We ran r2SCAN+D3(BJ) on the (100) surface of K2CdCl4 [C2/m] (11.5 Å film) and found that its E$_{vac}$ − E$_{VBM}$ is 6.48 eV.

When the $\mathrm{Si_{N}}$ defect (next to 1 Al and 3 Ga) in indium gallium aluminum nitride (InGa$_{5}$Al$_{2}$N$_{8}$) [P$\bar{4}$m2] (1 in 16) is calculated with hybrid DFT (HSE06), the calculated maximum gap around the Fermi energy is 0.928 eV, the calculated occupied-unoccupied gap is 0.928 eV, the total spin moment m$_{s}$ of the cell is 1 μ_B and the max. atomic spin moment m$_{s}$ is 0.229 μ_B.